First-principles data

amorphous B70Si22Na8 oxide
functional: r2SCAN+rVV10
remark: a learned potential made the glass; this method failed its lab check; its conductivities tend to be low
thermal conductivity (Allen-Feldman, 600 K): 0.865 W/(m K)

amorphous Ti–Nb–Bi–O (22.7 at.% Ti, 6.3 at.% Nb, 4 at.% Bi and 67.1 at.% O)
functional: r2SCAN+rVV10
remark: a learned potential made the glass; this method failed its lab check; its conductivities tend to be low
thermal conductivity (Allen-Feldman, 600 K): 1.19 W/(m K)

amorphous Zr64Ta36 oxide
functional: r2SCAN+rVV10
remark: a learned potential made the glass; this method failed its lab check; its conductivities tend to be low
thermal conductivity (Allen-Feldman, 600 K): 1.05 W/(m K)

amorphous Si–Sr–O–N (33.6 at.% Si, 7.9 at.% Sr, 25.8 at.% O and 32.8 at.% N)
functional: r2SCAN+rVV10
remark: a learned potential made the glass; this method failed its lab check; its conductivities tend to be low
thermal conductivity (Allen-Feldman, 100 K): 0.374 W/(m K)
thermal conductivity (Allen-Feldman, 150 K): 0.563 W/(m K)
thermal conductivity (Allen-Feldman, 200 K): 0.705 W/(m K)
thermal conductivity (Allen-Feldman, 250 K): 0.811 W/(m K)
thermal conductivity (Allen-Feldman, 400 K): 0.999 W/(m K)
thermal conductivity (Allen-Feldman, 500 K): 1.06 W/(m K)

amorphous B–Al–O (26 at.% B, 14 at.% Al and 60 at.% O)
functional: r2SCAN+rVV10
remark: a learned potential made the glass; this method failed its lab check; its conductivities tend to be low
thermal conductivity (Allen-Feldman, 100 K): 0.342 W/(m K)
thermal conductivity (Allen-Feldman, 150 K): 0.479 W/(m K)
thermal conductivity (Allen-Feldman, 200 K): 0.585 W/(m K)
thermal conductivity (Allen-Feldman, 250 K): 0.667 W/(m K)
thermal conductivity (Allen-Feldman, 400 K): 0.827 W/(m K)
thermal conductivity (Allen-Feldman, 500 K): 0.892 W/(m K)

amorphous In–Ge–Sn–Zn–O (23.7 at.% In, 6.9 at.% Ge, 5 at.% Sn, 2.7 at.% Zn and 61.8 at.% O)
functional: r2SCAN+rVV10
remark: a learned potential made the glass; this method failed its lab check; its conductivities tend to be low
thermal conductivity (Allen-Feldman, 600 K): 0.826 W/(m K)

amorphous Zn80In20 oxide
functional: r2SCAN+rVV10
remark: a learned potential made the glass; this method failed its lab check; its conductivities tend to be low
thermal conductivity (Allen-Feldman, 600 K): 0.873 W/(m K)

amorphous Hf–Zr–O–N (24.3 at.% Hf, 13.1 at.% Zr, 38.2 at.% O and 24.4 at.% N)
functional: r2SCAN+rVV10
remark: a learned potential made the glass; this method failed its lab check; its conductivities tend to be low
thermal conductivity (Allen-Feldman, 100 K): 0.417 W/(m K)
thermal conductivity (Allen-Feldman, 150 K): 0.574 W/(m K)
thermal conductivity (Allen-Feldman, 200 K): 0.694 W/(m K)
thermal conductivity (Allen-Feldman, 250 K): 0.782 W/(m K)
thermal conductivity (Allen-Feldman, 400 K): 0.924 W/(m K)
thermal conductivity (Allen-Feldman, 500 K): 0.968 W/(m K)

amorphous Hf–Zr–O (31.7 at.% Hf, 1.7 at.% Zr and 66.7 at.% O)
functional: r2SCAN+rVV10
remark: a learned potential made the glass; this method failed its lab check; its conductivities tend to be low
thermal conductivity (Allen-Feldman, 100 K): 0.423 W/(m K)
thermal conductivity (Allen-Feldman, 150 K): 0.587 W/(m K)
thermal conductivity (Allen-Feldman, 200 K): 0.714 W/(m K)
thermal conductivity (Allen-Feldman, 250 K): 0.808 W/(m K)
thermal conductivity (Allen-Feldman, 400 K): 0.959 W/(m K)
thermal conductivity (Allen-Feldman, 500 K): 1.01 W/(m K)

amorphous Sn–Ga–O (23.3 at.% Sn, 12 at.% Ga and 64.7 at.% O)
functional: r2SCAN+rVV10
remark: a learned potential made the glass; this method failed its lab check; its conductivities tend to be low
thermal conductivity (Allen-Feldman, 100 K): 0.428 W/(m K)
thermal conductivity (Allen-Feldman, 150 K): 0.576 W/(m K)
thermal conductivity (Allen-Feldman, 200 K): 0.680 W/(m K)
thermal conductivity (Allen-Feldman, 250 K): 0.754 W/(m K)
thermal conductivity (Allen-Feldman, 400 K): 0.871 W/(m K)
thermal conductivity (Allen-Feldman, 500 K): 0.908 W/(m K)

amorphous SiAsTeSe (atomic ratio Si:As:Te:Se = 23:18:18:41)
functional: r2SCAN+rVV10
remark: a learned potential made the glass; this method failed its lab check; its conductivities tend to be low
thermal conductivity (Allen-Feldman, 600 K): 0.134 W/(m K)

amorphous Ta–Si–Ti–Hf–O (17.6 at.% Ta, 5.8 at.% Si, 4.9 at.% Ti, 2.1 at.% Hf and 69.6 at.% O)
functional: r2SCAN+rVV10
remark: a learned potential made the glass; this method failed its lab check; its conductivities tend to be low
thermal conductivity (Allen-Feldman, 100 K): 0.355 W/(m K)
thermal conductivity (Allen-Feldman, 150 K): 0.480 W/(m K)
thermal conductivity (Allen-Feldman, 200 K): 0.571 W/(m K)
thermal conductivity (Allen-Feldman, 250 K): 0.640 W/(m K)
thermal conductivity (Allen-Feldman, 400 K): 0.763 W/(m K)
thermal conductivity (Allen-Feldman, 500 K): 0.806 W/(m K)

amorphous As39Ge24Se37
functional: r2SCAN+rVV10
remark: a learned potential made the glass; this method failed its lab check; its conductivities tend to be low
thermal conductivity (Allen-Feldman, 100 K): 0.149 W/(m K)
thermal conductivity (Allen-Feldman, 150 K): 0.160 W/(m K)
thermal conductivity (Allen-Feldman, 200 K): 0.164 W/(m K)
thermal conductivity (Allen-Feldman, 250 K): 0.166 W/(m K)
thermal conductivity (Allen-Feldman, 400 K): 0.169 W/(m K)
thermal conductivity (Allen-Feldman, 500 K): 0.170 W/(m K)

amorphous SbSe (atomic ratio Sb:Se = 21:79)
functional: r2SCAN+rVV10
remark: a learned potential made the glass; this method failed its lab check; its conductivities tend to be low
thermal conductivity (Allen-Feldman, 100 K): 0.134 W/(m K)
thermal conductivity (Allen-Feldman, 150 K): 0.140 W/(m K)
thermal conductivity (Allen-Feldman, 200 K): 0.142 W/(m K)
thermal conductivity (Allen-Feldman, 250 K): 0.144 W/(m K)
thermal conductivity (Allen-Feldman, 400 K): 0.145 W/(m K)
thermal conductivity (Allen-Feldman, 500 K): 0.145 W/(m K)

amorphous Al–Si–B–O (23.2 at.% Al, 9.5 at.% Si, 5.3 at.% B and 61.9 at.% O)
functional: r2SCAN+rVV10
remark: a learned potential made the glass; this method failed its lab check; its conductivities tend to be low
thermal conductivity (Allen-Feldman, 600 K): 1.31 W/(m K)

amorphous SbSe (atomic ratio Sb:Se = 15:85)
functional: r2SCAN+rVV10
remark: a learned potential made the glass; this method failed its lab check; its conductivities tend to be low
thermal conductivity (Allen-Feldman, 100 K): 0.125 W/(m K)
thermal conductivity (Allen-Feldman, 150 K): 0.131 W/(m K)
thermal conductivity (Allen-Feldman, 200 K): 0.133 W/(m K)
thermal conductivity (Allen-Feldman, 250 K): 0.134 W/(m K)
thermal conductivity (Allen-Feldman, 400 K): 0.135 W/(m K)
thermal conductivity (Allen-Feldman, 500 K): 0.135 W/(m K)

amorphous Ga23La22Te55 oxide
functional: r2SCAN+rVV10
remark: a learned potential made the glass; this method failed its lab check; its conductivities tend to be low
thermal conductivity (Allen-Feldman, 600 K): 0.580 W/(m K)

amorphous Hf–Si–O–N (27.9 at.% Hf, 10.3 at.% Si, 32.1 at.% O and 29.6 at.% N)
functional: r2SCAN+rVV10
remark: a learned potential made the glass; this method failed its lab check; its conductivities tend to be low
thermal conductivity (Allen-Feldman, 100 K): 0.356 W/(m K)
thermal conductivity (Allen-Feldman, 150 K): 0.488 W/(m K)
thermal conductivity (Allen-Feldman, 200 K): 0.594 W/(m K)
thermal conductivity (Allen-Feldman, 250 K): 0.675 W/(m K)
thermal conductivity (Allen-Feldman, 400 K): 0.817 W/(m K)
thermal conductivity (Allen-Feldman, 500 K): 0.863 W/(m K)

amorphous Si–Ca–O (30.3 at.% Si, 4.5 at.% Ca and 65.2 at.% O)
functional: r2SCAN+rVV10
remark: a learned potential made the glass; this method failed its lab check; its conductivities tend to be low
thermal conductivity (Allen-Feldman, 600 K): 1.07 W/(m K)

amorphous Bi–W–Nb–Ta–O (19.3 at.% Bi, 6 at.% W, 4 at.% Nb, 4 at.% Ta and 66.8 at.% O)
functional: r2SCAN+rVV10
remark: a learned potential made the glass; this method failed its lab check; its conductivities tend to be low
thermal conductivity (Allen-Feldman, 600 K): 0.585 W/(m K)

amorphous GeTeSeS (atomic ratio Ge:Te:Se:S = 13:8:53:26)
functional: r2SCAN+rVV10
remark: a learned potential made the glass; this method failed its lab check; its conductivities tend to be low
thermal conductivity (Allen-Feldman, 100 K): 0.109 W/(m K)
thermal conductivity (Allen-Feldman, 150 K): 0.114 W/(m K)
thermal conductivity (Allen-Feldman, 200 K): 0.116 W/(m K)
thermal conductivity (Allen-Feldman, 250 K): 0.117 W/(m K)
thermal conductivity (Allen-Feldman, 400 K): 0.118 W/(m K)
thermal conductivity (Allen-Feldman, 500 K): 0.119 W/(m K)

amorphous Zn–In–Ga–O (21.7 at.% Zn, 15.5 at.% In, 7.1 at.% Ga and 55.7 at.% O)
functional: r2SCAN+rVV10
remark: a learned potential made the glass; this method failed its lab check; its conductivities tend to be low
thermal conductivity (Allen-Feldman, 600 K): 0.889 W/(m K)

amorphous Si63Al15Sr12Li10 oxide
functional: r2SCAN+rVV10
remark: a learned potential made the glass; this method failed its lab check; its conductivities tend to be low
thermal conductivity (Allen-Feldman, 600 K): 0.973 W/(m K)

amorphous SiAsSe (atomic ratio Si:As:Se = 36:28:36)
functional: r2SCAN+rVV10
remark: a learned potential made the glass; this method failed its lab check; its conductivities tend to be low
thermal conductivity (Allen-Feldman, 100 K): 0.151 W/(m K)
thermal conductivity (Allen-Feldman, 150 K): 0.167 W/(m K)
thermal conductivity (Allen-Feldman, 200 K): 0.176 W/(m K)
thermal conductivity (Allen-Feldman, 250 K): 0.181 W/(m K)
thermal conductivity (Allen-Feldman, 400 K): 0.188 W/(m K)
thermal conductivity (Allen-Feldman, 500 K): 0.190 W/(m K)